Calculated properties

Task: estimate the r²SCAN result for BiTiSbO6 (No. 149) (300 K).
Answer: phononic part of the thermal conductivity 1.8 W/m-K, monoisotopic lattice thermal conductivity 1.8 W/m-K, lattice thermal conductivity at a grain size of 100 nm 1.7 W/m-K, lattice contribution to the thermal diffusivity 0.75 mm²/s and heat-capacity-weighted mean anharmonic linewidth relative to frequency (%) 4.4

Task: estimate the r²SCAN result for KZn2(BO3)Br2 (No. 155) (300 K).
Answer: lattice thermal conductivity (κl) along [100] 1.7 W/m-K, b-axis lattice thermal conductivity 1.7 W/m-K and κL along c 0.84 W/m-K

Task: estimate the r²SCAN result for Ca4(CN2)N2 (No. 62) (300 K).
Answer: lattice thermal conductivity (κl) along [100] 2.1 W/m-K, b-axis lattice thermal conductivity 6.2 W/m-K and κL along c 1.9 W/m-K

Q: What does r²SCAN give for SrGa2B2O7 (No. 63) (300 K)?
A: The lattice thermal conductivity (κl) along [100] is 2.5 W/m-K.